Simulation summary

PBE0-D3(BJ)/SMD//B3LYP-D4 gives the Zr-O bond-breaking step in the wet etch of Zr(OH)3-OSi(OH)3 (cluster model of Zr silicate) by aqueous H2O2 (O-O bond retained) (with 3 extra explicit water molecules and 1 M etchant, route where the new group first attaches to the metal) (remark: this method missed its lab check; the metal has fewer neighbors than in many solids, so may react far more easily than its film; the metal may hold too few waters; ωB97M-V's barriers on metals are below measured ones; forms with a further bridge, which can be much lower, were left out) a Δ‡G at 25 °C (greatest increase from the reactants or any preceding local minimum) of 46.5 kJ/mol and a log10 k (Eyring, per bond, k in s⁻¹, 25 °C, 1 M etchant) of 4.6.